compound & symmetry & case & functional & remark & result & observed \\
\hline
rock-salt SrS & Fm-3m & (110) surface, 4.2 Å film & DFT-r2SCAN & - & calculated band gap 3.21 eV & bulk SrS (rock salt, Fm-3m): band gap = 4.3 eV (indirect) \\
LaAu3Al3 & Pmmn & - & DFT-PBEsol & - & bulk modulus 110 GPa & - \\
In2AlAs3 & C222_1 & substitutional Ge on the As site (next to 2 Al and 2 In), 1/12 substitution & rev-vdW-DF2 & - & calculated gap between filled and empty levels 0.000 eV & - \\
HfMoZr4N6 & Pm & - & DFT-r2SCAN & - & mean distance from Hf to its 6 nearest neighbours 2.250 Å; mean distance from Mo to its 6 nearest neighbours 2.278 Å & - \\
Ag2TlAsS4 & I222 & (010)-oriented surface, thickness t = 16.9 Å & HISS & doubtful: the cells may differ in a second way, such as a distortion that only some of them made, so their differences needn't come from the stated change & calculated smallest direct gap 2.561 eV & - \\
MgHfCu4 & F-43m & Pt substituting for Cu, 1 in 16 & MS-B86bl & - & density of states within about 0.4 eV of the Fermi level 0.446 states/eV per atom & - \\
TiCrIr6 & P4/mmm & neutral vacant Cr site, supercell size: 32 atoms & DFT-r2SCAN & - & mean outward shift of the defect site's first shell of neighbours -0.004 Å; largest shift of a host atom 0.035 Å & - \\
Rh2Ni5Al7 & P2/m & neutral Ni-on-Al antisite defect (site 4 of 4), relative to the pure elements, supercell of 28 atoms & DFT (LDA) & doubtful: it includes the strain energy of another functional's geometry & formation energy 1.69 eV & - \\
MgYSc4Se8 & R3m & - & DFT-r2SCAN & - & lattice constant a 7.960 Å; lattice constant c 19.79 Å & - \\
Pb4SnTe5 & I4/mmm & (110) surface, 9.6 Å film & r²SCAN+rVV10 & - & surface energy 0.37 J/m2 & - \\
Pd2Ga2Al & - & (10-10) film, about 11 Å thick (on the ordered crystal's own axes), with Tl for the outermost Ga & TM & - & calculated band gap 0.00 eV & - \\
TiMoCN & P6_3mc & substitutional S on the N site, 1/8 substitution & DFT-PBEsol & - & density of states within about 0.4 eV of the Fermi level 0.627 states/eV per atom; spin polarisation near the Fermi level 1.76 %; net spin moment of the cell 4.692 μB; largest spin moment on one atom 0.359 μB & - \\
MgPd5Ag4 & P4/mmm & (110)-oriented surface, thickness t = 8.9 Å & HISS & - & calculated band gap 0.00 eV & - \\
Co7Ga3 & C2/m & (010) surface, 6.0 Å film & DFT-HSE06 & doubtful: the cells may be in different spin or electronic states, so their differences needn't come from the stated change & net magnetic moment 1.24 μB/atom & - \\
WInO4 & Cmmm & neutral In-on-W antisite defect, supercell size: 24 atoms & v2-sregTM & doubtful: the average over energy may be far from the value at the Fermi level itself, and can even change the other way & density of states within about 0.4 eV of the Fermi level 0.175 states/eV per atom & - \\
VFeCoGa & F-43m & substitutional Ge on the Ga site, 25% Ge-doped & WC & - & density of states within about 0.4 eV of the Fermi level 0.828 states/eV per atom; spin polarisation near the Fermi level 51.95 %; net spin moment of the cell 4.89 μB; largest spin moment on one atom 0.688 μB & - \\
Cs2AgCoI5Cl & Cm & - & rSCAN & - & calculated band gap 0.82 eV & - \\
CeAgGe & - & (11-20) film, about 9 Å thick, with Nd for the outermost Ce & DFT-PBEsol & - & work function 3.65 eV & - \\
germanium disulfide & P4_2/nmc & substitutional I on the S site, 1/16 substitution & r²SCAN+rVV10 & - & substitution energy 1.54 eV & - \\
Rb3CrH6 & Fm-3m & - & MS0 & - & largest spin moment on one atom 2.892 μB & - \\
La5Ag2Sb & I4/mcm & neutral vacant La site (12-fold site), supercell size: 32 atoms & DFT-PBEsol & - & density of states within about 0.4 eV of the Fermi level 1.237 states/eV per atom & - \\
V4InAlC2 & P-6m2 & - & DFT-PBEsol & without LO-TO splitting & highest zone-center phonon frequency 712 cm-1 & - \\
Ba2IrNiZn6 & R-3m & (10-10)-oriented surface, thickness t = 7.6 Å & HISS & - & density of states within about 0.2 eV of the Fermi level 0.354 states/eV per atom & - \\
BaLaAgS3 & P2_1/m & (010)-oriented surface, thickness t = 4.2 Å & BLYP & - & electron affinity 1.34 eV & - \\
Ga3PAs2 & C2/m & - & DFT-r2SCAN & - & density of states within about 0.4 eV of the Fermi level 0.453 states/eV per atom; shear modulus (Hill average) 32.80 GPa; Young's modulus (Hill average) 87.35 GPa; Poisson's ratio (Hill average) 0.332; longitudinal speed of sound in a polycrystal 4.686 km/s; transverse speed of sound in a polycrystal 2.351 km/s & - \\
Na4SnSe4 & P-421c & (001) surface, 14.5 Å film & PET-MAD-S 1.6 (machine-learned potential) & - & surface energy 0.35 J/m2 & - \\
Fe3Pt & R-3m & - & r²SCAN+rVV10 & - & density of states within about 0.4 eV of the Fermi level 0.571 states/eV per atom; spin polarisation near the Fermi level -50.33 %; largest spin moment on one atom 3.016 μB & Fe3Pt (ordered fcc, Pm-3m): ordered moment = 2.7 μB (for Fe) \\
cesium hexachloroplumbate(IV) & P-3m1 & - & DFT (LDA) & - & mean electron effective mass 0.67 m_e & - \\
A15 Ta3Sn & - & substitutional Lu on the Sn site, 1/8 substitution & r²SCAN+D3(BJ)-ATM & - & density of states within about 0.4 eV of the Fermi level 0.870 states/eV per atom & - \\
AgCu4In & F-43m & neutral vacant Ag site, supercell size: 24 atoms & DFT (LDA) & - & density of states within about 0.4 eV of the Fermi level 0.352 states/eV per atom & - \\
LuCuAs2 & P4/nmm & - & DFT-r2SCAN & - & density of states within about 0.4 eV of the Fermi level 0.225 states/eV per atom & - \\
Nb3Au2 & I4/mmm & substitutional La on the Nb site (next to 5 Au and 9 Nb), 1/15 substitution & PET-MAD-S 1.6 (machine-learned potential) & - & substitution energy 0.79 eV & - \\